First-principles data

Ge2Mg2SrZn2 (R-3m) | HSE06 | density of states within about 0.4 eV of the Fermi level: 0.167 states/eV per atom
HfSSeTe4Zr2 (Cm) | optPBE-vdW | theoretical band gap: 0.00 eV
CsB3H8 (caesium octahydrotriborate) (Cmcm), neutral V_H defect (site 2 of 3), 72 atoms per supercell, pure elements as reference | LDA (remark: doubtful: it includes the strain energy of another functional's geometry) | formation energy: 1.81 eV
AuIn2La3MgPt2 (010) (Amm2), thickness t = 13.2 Å | EV93 | density of states within about 0.2 eV of the Fermi level: 0.757 states/eV per atom